1. Ta2VRu5 in Pbam, no. 55, hafnium substituting for vanadium, 1 in every 4 substituted: LDA (remark: doubtful: it includes the strain energy of another functional's geometry) substitution energy E_sub -0.3 eV
2. TiWSi in Pnma, no. 62, niobium substituting for titanium, 1 in every 8 substituted: TM (remark: doubtful: it includes the strain energy of another functional's geometry) substitution energy E_sub 0.4 eV
3. Mn4Ir7Ge6 in Im-3m, no. 229, iron substituting for manganese, 1 in every 8 substituted: HSE06 (remark: not the ground state; doubtful: it includes the strain energy of another functional's geometry) substitution energy E_sub 1.0 eV
4. Y2PtAl6Ge4 in R-3m, no. 166, silicon substituting for germanium (7-fold site), 1 in every 16 substituted: PET-OMat-S (machine-learned potential) substitution energy E_sub 0.2 eV